Computed values

gaseous AlCl2(NHMe), name: dichloro(methylamido)aluminium | binary-encounter-Bethe (BEB) theory on Hartree-Fock orbitals with an ωB97M-V threshold (remark: not checked against measurements) | Maxwellian EII rate coefficient at kT_e = 2 eV 2.6e-16 m³/s | Maxwellian EII rate coefficient at kT_e = 3 eV 2.3e-15 m³/s | Maxwellian EII rate coefficient at kT_e = 5 eV 1.7e-14 m³/s | Maxwellian EII rate coefficient at kT_e = 10 eV 9.2e-14 m³/s
gaseous Al(vinyl)3, name: trivinylaluminium | binary-encounter-Bethe (BEB) theory on Hartree-Fock orbitals with an ωB97M-V threshold (remark: not checked against measurements) | Maxwellian EII rate coefficient at kT_e = 2 eV 5.3e-16 m³/s | Maxwellian EII rate coefficient at kT_e = 3 eV 4.2e-15 m³/s | Maxwellian EII rate coefficient at kT_e = 5 eV 2.6e-14 m³/s | Maxwellian EII rate coefficient at kT_e = 10 eV 1.3e-13 m³/s